Simulation summary

We ran DD-RSH-CAM on barium sulphide [R3m] and found that its theoretical E_g is 3.78 eV. Measurements on BaS (rock salt, Fm-3m) find a band gap of 3.8 eV (indirect).